α-cristobalite SiO2(101) with a single-silanol density of 4.9 nm⁻², band of the O-H stretch of OH bonded to Hf (the 2nd highest in wavenumber of 3 such; one mode per cell) at the reacting site before the step Hf-O-H* + InMe3 → Hf-O-InMe2* + CH4 (earlier: HfCl4 binds at O-H and loses Cl as HCl, then H2O replaces the grafted group's Cl with OH, releasing HCl (three times)), 1.6 nm² cell by rev-vdW-DF2 -> ⟨d⟩ of the stretching bonds 0.969 Å